First-principles data

* phosphosilicate glass with one P to eight Si (modelled as Si32P4O74), reaction P=O + NH3 → P(NH2)-OH of one molecule with one P=O bond, at one 1.45 Å bond picked as typical, with the attacked P bonded to 4 O, and the double bond's O to 1 P, with the molecule beside it, before it reacts: r2SCAN+rVV10 (remark: the glass is a bond-switching model) Bader charge of the attacked P 3.77 e, Bader charge of the double bond's O -1.47 e, Bader charge of the molecule's N -1.18 e, Bader charge of the transferred H 0.39 e
* Si28B6P4O75 model of BPSG with three B and two P for every 14 Si, reaction P-O + HF → P-F + H-O of one molecule with one P-O bond, at one 1.56 Å bond picked as typical, with the attacked P bonded to 4 O, and the leaving O to 1 P and 1 Si at an angle of 134° to the bond, before the molecule comes: r2SCAN+rVV10 (remark: the glass is a bond-switching model) Bader charge of the attacked P 3.76 e, Bader charge of the leaving O -1.60 e